DFT results

VFe2Pt2 (#12) was studied in r2SCAN, where its elastic constant C46 equals -1.7 GPa.

K4Nb2Si8O23 (P-1) was studied in r2SCAN, where its average volume per atom equals 14.5 Å³/atom.

Within r2SCAN, α-anhydrous magnesium sulfate is found to have a sulfur 3p occupation number per atom of 1.2, an occupied S 3p band centre relative to the VBM of -6.34 eV, an oxygen 2p occupation number per atom of 5.0 and an occupied O 2p band centre relative to the VBM of -3.04 eV.

Ag3Ni2PtO6 (C2/m) was studied in r2SCAN+U, where its average volume per atom equals 12.3 Å³/atom.